Simulation summary

We ran harmonic transition-state theory on optB88-vdW//rev-vdW-DF2 on the reaction Rh(C2H4)2(acac)* → Rh(CH3C(O)CHC(CH2)O)(C2H4)2* + H* on Rh(111) precovered with 10.2 O per nm² (1.57 nm² cell, acac: acetylacetonate) (remark: the same calculation in rev-vdW-DF2 missed its lab check on clean surfaces' barriers; any barrier to entering the layer is left out; may be too fast, as any rise to the separated fragments isn't counted) and found that its log10 of the reaction probability per collision from the gas (300 °C, if the layer doesn't block it) is -1.5.
When the reaction SiF2CH3* → CH3* + SiF2* on Si-terminated ZrSi2(021) (axes c < a < b) is calculated with harmonic transition-state theory on RPBE//rev-vdW-DF2, the log10 of the forward rate constant in s⁻¹ (200 °C) is -4.8, the log10 of the forward rate constant in s⁻¹ (300 °C) is -1.8, the log10 of the forward rate constant in s⁻¹ (400 °C) is 0.4 and the log10 of the backward rate constant in s⁻¹ (300 °C, per site at unit coverages) is -3.1.
When the band of the antisymmetric deformation of CH3 bonded to Si (mixed with the umbrella of CH3 bonded to N; 4 modes per cell) at the reacting site after the step SiMe2(NMe2)2 → SiMe2(NMe2)* + NMe2* on adsorbate-free monoclinic HfO$_2$(-111) (computational cell 1.3 nm² in area) is calculated with rev-vdW-DF2 (remark: such values missed their lab check in r2SCAN+rVV10; the product may have lower forms), the harmonic wavenumber (intensity-weighted mean) is 1404 cm-1.
We ran r2SCAN meta-GGA on the H-O pair (interstitial H and interstitial O) in RuAl [Pm-3m] (CsCl type structure, 108-site supercell, 3.95 Å apart, sharing no host neighbours, H beside 2 Ru and 2 Al, O beside 2 Al) (remark: not checked against measurements) and found that its binding energy (positive if they attract) is -0.035 eV.
When the etch step (*Ge)2(*SiH)Ge• + CH3F(g) → (*Ge)2(*SiH)GeF + CH3(g) (the dangling bond taking F from CH3F) on dimerized Si$_{0.5}$Ge$_{0.5}$(100)-(2×1) with all dimer atoms singly capped by hydrogen (simulation box with 1.22 nm² in-plane area) is calculated with RPBE//r2SCAN+rVV10 (remark: not checked against measurements; one random arrangement of the alloy), the adsorption energy before reaction (negative if bound) is 0.16 eV, the reaction energy (from the separated reactants to the separated products) is 0.15 eV, the reaction energy (from the separated reactants to the adsorbed products, before desorption) is 0.43 eV and the desorption energy of the gaseous product is -0.28 eV.
When a Zn atom (bonded to 4 O; 3.36 Å from the defect) at an O vacancy (charge +2; the missing O was bonded to 1 In, 1 Ga and 1 Zn; nearest metals Zn at 1.9 Å, In at 2.2 Å, Zn at 2.5 Å, Ga at 3.1 Å and Zn at 3.4 Å) in InGaZnO$_4$ (amorphous, quench rate = 270 K/ps) is calculated with HSE06 on r2SCAN geometries (remark: such values missed their lab check; a learned potential made the glass; includes a lasting rearrangement of the glass), the quadrupole coupling C_Q of ⁶⁷Zn is 28.1 MHz.
When the gas-phase dissociative ionization e⁻ + SeMePh → SeMe⁺ + Ph + 2 e⁻ is calculated with CCSD(T)//ωB97X-D3(BJ) (remark: not checked against measurements), the thermochemical threshold energy at 0 K is 12.04 eV.
We ran DD-PBE0 on HSE06 geometries on the $\mathrm{Cr_{i}}$–$\mathrm{Zn_{Si}}$ pair in diamond cubic silicon [Fd-3m, no. 227] (charge -1, spin 5/2, about C3v symmetry, nucleus: Cr with 1 Zn at 2.48 Å and 9 Si at 2.51 to 2.78 Å, part of the defect and with the most spin) (remark: not checked against measurements) and found that its quadrupole coupling eQVzz/h of ⁵³Cr is 5.01 MHz.
When an O atom (bonded to 4 Zn; 3.63 Å from the defect) at an O vacancy with one H 3.7 Å away (charge -1; as H on metal; the missing O was bonded to 1 Ga and 3 Zn; the metals nearest to the vacant site are Ga at 1.3 Å, Ga at 1.7 Å, Zn at 2.3 Å, Zn at 3.3 Å and Zn at 3.4 Å) in amorphous In-Ga-Zn oxide (In:Ga:Zn = 1:3:6) is calculated with r2SCAN meta-GGA (remark: not checked against measurements; a learned potential made the glass; metals trap two of the electrons, and in HSE06 such forms are almost never as stable as charge +1; without the cell's charged background, about 0.2 eV higher per unit of positive charge; with the core hole its sign may differ), the initial-state O 1s binding-energy shift (relative to its element's mean in the defect-free film) is -0.29 eV and the initial-state O 1s binding-energy shift (relative to the same atom without the defect) is 0.15 eV.
We ran r2SCAN meta-GGA on volume diffusion of Ta in BCC Mo (remark: this method missed its lab check) and found that its migration barrier of the pair of substitutional Ta and a vacancy on Mo sites is 1.42 eV.
We ran PBE0-D3(BJ)//ωB97X-D3(BJ) on the gas-phase formation of Ti(CH$_3$CH$_2$O)F$_3$ and HF from TiF$_4$ and CH$_3$CH$_2$OH by protonolysis (remark: the same calculation in ωB97M-V missed its lab check on transition metals' reaction enthalpies) and found that its reaction enthalpy at 298 K is 16.4 kJ/mol.
When $\mathrm{Mo_{In}}$ in bixbyite indium sesquioxide (charge +1, spin 1, on the In site with 6 O at a mean 2.19 Å, about C2 symmetry, nucleus: In with 6 O at 2.13 to 2.28 Å, 3.85 Å from the atom with the most spin, mean of 2 alike) is calculated with r2SCAN on HSE06 geometries (remark: rough, as it's sensitive to the k-mesh; the isotropic part lacks core polarization), the isotropic ¹¹⁵In hyperfine coupling a is 27.2 MHz and the axial ¹¹⁵In hyperfine coupling b (A∥ = a + 2b) is 0.97 MHz.
We ran HSE06 hybrid DFT on interstitial H near the interface of Al2O3 on Ge(001) (0.3 Å into the Ge from interface 2, the lower (001) face of Ge against Al2O3, bonded to 1 O at charge +1, bonded to 1 O at charge -1) (remark: one site in one model; one charge is only metastable; its rebonding leaves an atom further out short of a bond; the H stays a proton, with its electrons on the stack's own atoms; its depth differs with its charge; this method missed its lab check) and found that its transition level above valence band of Ge (0/-1) is -1.46 eV, its transition level below conduction band of Ge (0/-1) is 2.12 eV, its transition level above valence band of amorphous Al2O3 (0/-1) is 0.80 eV and its transition level below conduction band of amorphous Al2O3 (0/-1) is 4.64 eV.
When a Sb atom (in C4H12N2Sb; bonded to 2 N, and to O of the surface) of the adsorbed product of the step O-H* + Sb(NMe2)3 → O-Sb(NMe2)2* + HNMe2 on (101)-oriented α-cristobalite SiO$_2$ with a single-silanol surface concentration of 4.9 × 10¹⁴ cm⁻² (surface coverage 0.61 nm⁻²) is calculated with HSE06 ΔSCF on r2SCAN+rVV10 geometries (remark: its lab check passed, but had no case like this; its calibration, in a metal, may not carry over; the product may have lower forms; less sure, as electrons probably drifted into a level that the hole pulls down), the core-level Sb 3d5/2 binding energy (from the vacuum level of the adsorbate-free surface, calibrated to one measured line) is 535.79 eV.
We ran ωB97X-D3(BJ) on the gas-phase ligand exchange Sc(Me-amd)Cp2 + Si2H6 → ScHCp2 + CH3NC(CH3)N(CH3)SiH2SiH3 (Me-amd: N,N'-dimethylacetamidinate) and found that its transition-state entropy at 298 K and 1 bar (relative to the separated reactants, singlet path, step 2 of 2) is -215.8 J/(mol K) and its zero-point contribution to the transition-state enthalpy (relative to the separated reactants, singlet path, step 2 of 2) is 12.5 kJ/mol.
We ran HSE06 on r2SCAN geometries on a Ga atom (bonded to 4 O at 1.79 to 1.93 Å) (the higher in coupling of 2 such) in amorphous Ga2O3 (defect-free, quenched sample 6) (remark: such values missed their lab check; a learned potential made the glass) and found that its quadrupole coupling C_Q of ⁷¹Ga is 21.7 MHz.
We ran PBEsol on r2SCAN+rVV10 geometries on a polar o-phase (Pca21) ZrO$_2$ (011) film with 8 layers of metal ions and vacuum on both sides (polar axis c, Δn(O²⁻) = +1 at the positive face and −1 at the negative face per 38 Å² cell) (remark: not checked against measurements; includes the effect of the field from its faces' net charge; the bare film is only metastable; it may have no barrier to the lower form; only metastable) and found that its energy change from the bare film (per pair of charges put on the faces, negative if favorable) is 0.084 eV.
We ran HSE06 on r2SCAN geometries on titanium on the germanium site at the undissociated screw dislocation in cubic germanium [Fd-3m, no. 227] (Burgers vector 1/2⟨110⟩, line along ⟨110⟩, core structure: glide set, reconstructed with a double period, one defect per 16.1 Å of line) (remark: the same calculation in r2SCAN missed its lab check in Si; the clean core has a lower form, which was corrected for; an electronic state is unsure) and found that its binding energy to the dislocation (positive if they attract, Fermi level 48% of the way up the gap, charge -1 at the core and 0 in the bulk) is 1.39 eV, its binding energy to the dislocation (positive if they attract, charge 0) is 1.16 eV and its binding energy to the dislocation (positive if they attract, charge -1) is 1.39 eV.
When $\mathrm{Nb_{Si}}$ in tetragonal tungsten disilicide [I4/mmm, no. 139] is calculated with PBEsol on r2SCAN geometries (remark: not checked against measurements; may not be converged with the cell's size), the solution energy (against bulk Nb and bulk Si) is 2.93 eV.
We ran HSE06 on r2SCAN geometries on a Ga atom (bonded to 4 O at 1.83 to 1.88 Å) (the higher in coupling of 2 such) in amorphous indium gallium oxide with an atomic In:Ga ratio of 1:2 (pristine structure from quench run 5) (remark: such values missed their lab check; a learned potential made the glass) and found that its quadrupole coupling C_Q of ⁷¹Ga is 11.7 MHz.
We ran r2SCAN meta-GGA on the $\mathrm{Si_{C}}$–$\mathrm{N_{C}}$ pair in cubic carbon [Fd-3m, no. 227] (charge -1, Cs symmetry, atom: the defect's Si, with 1 N and 3 C as neighbours) and found that its single-atom (Einstein) wavenumber (stiffest axis, with all other atoms held) is 807 cm-1, its single-atom (Einstein) wavenumber (middle axis, with all other atoms held) is 713 cm-1 and its single-atom (Einstein) wavenumber (softest axis, with all other atoms held) is 484 cm-1.
When an O atom (neighbours Zn at 1.89 Å (which has 3 O), Ga at 1.90 Å (5 O), In at 2.12 Å (6 O)) in amorphous In-Ga-Zn oxide (In:Ga:Zn = 2:1:3) (defect-free, quenched sample 7, 1 eV broadening, energy scale calibrated to ZnO's measured peak) is calculated with r2SCAN with half a core hole (remark: such values missed their lab check; a learned potential made the glass), the peak energy of the O K-edge absorption (5th of 5 peaks) is 546.4 eV.
When polar orthorhombic (Pca21) Hf0.5Zr0.5O2 ((011) film at +1% biaxial strain, one quasi-random Hf16Zr16O64 cell, uniform polarization reversal through the tetragonal structure) is calculated with r2SCAN+rVV10 (remark: not checked against measurements), the switching barrier is 64.7 meV per formula unit, the spontaneous polarization (half the charge switched along c) is 51.2 μC/cm² and the spontaneous polarization (normal to the film) is 35.8 μC/cm².
When a surface Pd atom (bonded to 9 Pd, and to N of the adsorbate; 0.1 Å above the adsorbate-free surface's top heavy atom; one of 2 alike) beside intact adsorbed SiMe2(NMe2)2 on bare Pd(111) surface (surface coverage 0.95 nm⁻²) is calculated with PBEsol ΔSCF on r2SCAN+rVV10 geometries (remark: its lab check passed, but had no case like this), the core-level Pd 3d5/2 binding energy (from the Fermi level, calibrated to one measured line) is 335.10 eV and the core-level Pd 3d5/2 binding-energy shift (relative to the substrate's own line) is 0.01 eV.